cubic hafnium nitride HfN (Fm-3m, No. 225), cleavage along the (110) plane, separated between two adjacent mixed Hf–N layers, originally 1.60 Å apart
functional: r2SCAN
remark: r2SCAN probably overstates the clean faces' magnetism
decohesion stress at 0.15 Å opening without atomic relaxation: 23.9 GPa
decohesion stress at 0.3 Å opening without atomic relaxation: 37.2 GPa
decohesion stress at 0.45 Å opening without atomic relaxation: 43.0 GPa
decohesion stress at 0.55 Å opening without atomic relaxation: 43.9 GPa
decohesion stress at 0.6 Å opening without atomic relaxation: 43.7 GPa
decohesion stress at 0.8 Å opening without atomic relaxation: 40.2 GPa

Σ97 (940)[001] symmetric tilt grain boundary in fcc Cu
functional: r2SCAN + Landauer transport
remark: this method missed its lab check
resistance-area product: 0.149 fΩ m²
R̄: 14.7 %
areal Landauer conductance: 0.9853 ×10¹⁵ S/m²

gas-phase ion-pair formation e⁻ + ZrCl4(NHMe2) → ZrCl3(NHMe2)⁺ + Cl⁻ + e⁻
functional: B2GP-PLYP-D3(BJ)//ωB97X-D3(BJ)
remark: not checked against measurements
0 K thermochemical threshold energy: 7.13 eV

an O vacancy with added N near the interface of amorphous Al2O3 on bixbyite In2O3(001), 1.2 Å into the amorphous Al2O3 from interface 1
functional: HSE06
remark: one site in one model; this method missed its lab check
isotropic HFCC (14N) of the atom with the largest spin population, charge state +2: 35.3 MHz

loss of one H atom from adsorbed CH3CH(CH3)CH2CH(CH3)CH3 to the Ru(10-11) surface, leaving CH3CH(CH3)CH2C(CH3)CH3* and H*
functional: rev-vdW-DF2
remark: this method missed its lab check
activation energy from the adsorbed reactant: 0.68 eV
apparent activation barrier, referenced to the gas-phase reactant: -0.11 eV

gas-phase dissociation AlCl(OSiMe3)⁻ → Al(OSiMe3) + Cl⁻
functional: ωB97M-V//ωB97X-D3(BJ)
remark: not checked against measurements
dissociation energy D_0: 1.42 eV

Bi single atom on divacancy-defective freestanding h-BN monolayer
functional: RPBE on r2SCAN+rVV10 geometries
remark: not checked against measurements; leaving the opening costs more
cross-layer diffusion barrier starting at the landing site: 2.71 eV

periodic anatase TiO2/SnO2 (001) heterostructure, alternating 2 and 2 cation planes, zero stress
functional: PBEsol
remark: not checked against measurements
energy relative to 0.5 anatase TiO2 + 0.5 rutile SnO2: 190.7 meV per formula unit

a-HfAl2O5, reaction Al-O + NH3 → Al-NH2 + H-O of one molecule with one Al-O bond, at one 1.83 Å bond picked for a low transition state and for a low product, with the attacked Al bonded to 4 O, and the leaving O to 2 Al and 1 Hf at angles of 109° and 132° to the bond
functional: transition-state theory on r2SCAN+rVV10
remark: not checked against measurements; a learned potential made the glass; other bonds change too; the search is unsure in glasses with a metal; includes the molecule's move from another atom, where it may react more easily; no tunnelling or back reaction
common logarithm of the rate constant in s⁻¹ at T = 400 °C, given a molecule neighboring the bond: 7.2
common logarithm of the rate constant in s⁻¹ at T = 900 °C, given a molecule neighboring the bond: 9.7

gas-phase ion-pair formation e⁻ + HfEtCl3 → HfCl3⁻ + C2H5⁺ + e⁻
functional: B2GP-PLYP-D3(BJ)//ωB97X-D3(BJ)
remark: not checked against measurements
0 K thermochemical threshold energy: 9.95 eV

beta-Si3N4, P-on-N substitution (PN), 3-fold Si-coordinated N site, mean distance 1.74 Å, total magnetic moment 1 μB for q = -1 and 0 μB for q = -2, metastable configuration for q = -2
functional: DD-r2SCAN
remark: one charge is never the lowest (negative U); such values missed their lab check
vertical electron photoionization energy of the defect in charge state -2: 3.06 eV
vertical emission energy for radiative capture of a hole by the defect in charge state -2: 3.89 eV

gaseous VO(NH2)3, name: triamidooxovanadium
functional: ωB97M-V//ωB97X-D3(BJ)
remark: not checked against measurements; unsure, as CCSD(T) disagrees
vertical electron affinity: 0.17 eV
adiabatic electron affinity (EA_a): 1.23 eV
vertical photodetachment energy of the anion: 2.08 eV

gaseous Si(SiH3)Cl3, name: trichloro(silyl)silane
functional: ωB97X-D3(BJ)
Hirshfeld charge of the central Si atom: 0.26 e
net charge on the silyl ligand from Hirshfeld analysis: 0.04 e
Hirshfeld charge on each Cl atom: -0.10 e

gas-phase reaction Ti(C5Me5)(OH)3 → Ti(C5Me5)(OH)2 + OH
functional: PBE0-D3(BJ)
reactant Ti-O distance to the leaving group: 1.854 Å
total bond order to the leaving ligand (Wiberg-Mayer analysis): 0.88
relaxed force constant of the bond that breaks: 303 N/m
net charge on the dissociating ligand in the undissociated reactant from Bader analysis: -0.62 e
electronic bond dissociation energy without fragment relaxation: 455 kJ mol⁻¹

heavily doped InGaZnO4 (R3m) in which 3.1×10²¹ yttrium atoms per cm³ replace 25% of the zinc atoms, Ga/Zn layer-ordered crystal, periodic neutral dopants, pristine r2SCAN cell, no SOC
functional: r2SCAN
remark: the same calculation in HSE06 missed its lab check
c-axis optical effective mass of the undoped host at the same electron density in the rigid-band approximation: 1.01 mₑ
optical effective mass normal to c of the undoped host at the same electron density in the rigid-band approximation: 0.561 mₑ

P42/nmc-phase Hf0.5Zr0.5O2 whose cation sites are 12.5% Y and whose O sites are 3.12% vacant, the vacancies compensating the dopant, 0% biaxial strain relative to the polar phase's (111) plane, lowest-energy orientation for this phase, one Hf14Zr14Y4O62 SQS cell
functional: r2SCAN+rVV10
remark: not checked against measurements; the tetragonal cell is distorted, and is tetragonal only on average
pseudocubic lattice parameter, shortest axis: 5.123 Å
intermediate axis length of the pseudocubic unit cell: 5.129 Å
longest pseudocubic lattice constant: 5.156 Å